Computed values

At the HISS+SOC level, MgAg2Zn in P4/mmm (remark: doubtful) shows an average Fermi velocity of 14.91 10⁵ m/s.
According to SCAN, LaScNiCu in Amm2 (on the lattice of LaYNiCu) (remark: doubtful) has an average Fermi velocity of 3.155 10⁵ m/s.
At the mBEEF level, In$_2$AuAg in Amm2 (at the lattice parameters of AgZnIn$_2$) (remark: doubtful) shows an average Fermi velocity of 11.75 10⁵ m/s.
According to DFT (PBEsol), InAgTe$_2$ in R$\bar{3}$m has an average Fermi velocity of 6.858 10⁵ m/s, a polycrystalline shear modulus in the Voigt-Reuss-Hill approximation of 24.87 GPa, a Young's modulus E in the Hill approximation of 65.85 GPa, an elastic constant C$_{11}$ of 94.43 GPa, an elastic constant C$_{12}$ of 42.87 GPa and an elastic constant C$_{13}$ of 50.24 GPa.
At the r²SCAN+rVV10 level, NiAs-type TiS shows an average Fermi velocity of 2.765 10⁵ m/s.
According to DFT (PBEsol), hcp Ba (relaxed from hcp) (remark: doubtful) has an average Fermi velocity of 2.540 10⁵ m/s, a Voigt-Reuss-Hill Poisson ratio ν$_{VRH}$ of 0.290, a polycrystalline longitudinal sound velocity of 1.885 km/s, a transverse sound velocity v$_t$ of the polycrystalline aggregate of 1.025 km/s and a Debye characteristic temperature from elastic data of 88.13 K. In experiments on Ba (Im-3m), the longitudinal speed of sound is 2.16 km/s and the transverse speed of sound is 1160 m/s (295 K). In experiments on Ba (bcc, Im-3m), the Poisson's ratio is 0.28 and the Debye temperature is 110 K.
According to revTPSS, Ca2PdRh in Fm-3m (remark: doubtful) has an average Fermi velocity of 7.386 10⁵ m/s.
According to TM, CdMg in P4/mmm (remark: doubtful) has an average Fermi velocity of 12.01 10⁵ m/s.
At the LAK level, AgPtCd$_2$ in P4/mmm (remark: doubtful) shows an average Fermi velocity of 9.973 10⁵ m/s.
At the AM05 level, W2RuNi in Pmm2 (+2% uniaxial strain along [001]) shows an average Fermi velocity of 3.446 10⁵ m/s, an E$_{strain}$ of 5.602 meV per atom and a uniaxial tensile stress (negative in compression) of 6.672 GPa.
According to mBEEF, IrTaGe in P$\bar{6}$m2 (remark: doubtful) has an average Fermi velocity of 4.901 10⁵ m/s.
At the MS0 level, Cu$_2$ZrCa in P4/mmm (at the lattice parameters of CaZrIr$_2$) (remark: doubtful) shows an average Fermi velocity of 3.421 10⁵ m/s.
According to DFT (PBEsol), Al$_2$CuPt in P$\bar{6}$m2 (remark: doubtful) has an average Fermi velocity of 6.783 10⁵ m/s.
At the TM level, AuPtCa$_2$ in P4/mmm shows an average Fermi velocity of 6.854 10⁵ m/s.
According to DFT-LDA, MoGeO$_2$ in R$\bar{3}$m (uniaxial [11$\bar{2}$0] strain of -3%, laterally clamped) has an average Fermi velocity of 6.328 10⁵ m/s.
According to DFT-LDA, Cd$_2$Ba in P6/mmm (remark: doubtful) has an average Fermi velocity of 5.080 10⁵ m/s.
According to DFT (PBEsol), ErPtBi in F-43m (+2% biaxial strain in the (001) plane) has an average Fermi velocity of 0.696 10⁵ m/s, a spin polarization P close to the Fermi level of -90.35 %, a highest spin moment of any atom of 2.620 μ_B and a mean in-plane normal stress in the tension-positive convention of 2.831 GPa.
According to BLYP, MoTa$_2$Nb in F$\bar{4}$3m (at the lattice parameters of NbW$_2$Mo) (remark: doubtful) has an average Fermi velocity of 5.882 10⁵ m/s.
At the DFT (PBEsol) level, L12 Pd$_3$Pt (under biaxial strain of -1% in the (001) plane) (remark: doubtful) shows an average Fermi velocity of 2.617 10⁵ m/s.
According to HSE06 hybrid DFT, AgLa$_2$ in I4/mmm has an average Fermi velocity of 3.093 10⁵ m/s.
At the WC level, CdIr$_2$Ba in R$\bar{3}$m (remark: doubtful) shows an average Fermi velocity of 2.782 10⁵ m/s.
At the r2SCAN meta-GGA level, Hf2ZnN in R-3m (+1.2% biaxial strain in the (0001) plane) (remark: doubtful) shows an average Fermi velocity of 5.000 10⁵ m/s.
According to HSE06 hybrid DFT, CuSi in Immm (at p = 10 GPa) (remark: doubtful) has an average Fermi velocity of 9.928 10⁵ m/s.
At the mBEEF level, Zr$_3$Mg in Pm$\bar{3}$m (remark: doubtful) shows an average Fermi velocity of 2.127 10⁵ m/s.
At the HSEsol level, SnP$_3$ in Pmm2 (at the lattice parameters of SnAs$_3$) (remark: doubtful) shows an average Fermi velocity of 8.230 10⁵ m/s.
At the WC level, CuSr$_2$Ba in P4mm (remark: doubtful) shows an average Fermi velocity of 2.649 10⁵ m/s.
According to HLE17, CoW in Pm-3m (on the lattice of CoFe) (remark: doubtful) has an average Fermi velocity of 4.942 10⁵ m/s.
According to r2SCAN meta-GGA, Rh in P6$_3$/mmc (remark: doubtful) has an average Fermi velocity of 4.158 10⁵ m/s.
At the HSE06 hybrid DFT level, Al$_2$TaHf in P4/mmm (remark: doubtful) shows an average Fermi velocity of 6.803 10⁵ m/s.
According to r²SCAN-L, PdRuAl$_2$ in Fm$\bar{3}$m (at the lattice parameters of Hf$_2$RuPd) (remark: doubtful) has an average Fermi velocity of 4.086 10⁵ m/s.
According to HSE03+SOC, BaLa in P-3m1 (on the lattice of BaSr) (remark: doubtful) has an average Fermi velocity of 1.627 10⁵ m/s.
At the WC level, GaCuNi$_2$ in P4/mmm (+4.5% shear deformation between [110] and [001]) (remark: doubtful) shows an average Fermi velocity of 3.823 10⁵ m/s.